In2Ba3Sb4 (C2/c)
functional: r²SCAN+rVV10
mh* (13° from c*): 0.18 m0
hole effective mass at 13° from the a axis: 0.53 m0
hole effective mass along b: 0.72 m0

ScCuCaTe3 (P21/m)
functional: r²SCAN+rVV10
electron m* (∥ b): 0.30 m0
electron effective mass me* along the a direction: 0.35 m0
me* (⊥ ab): 14 m0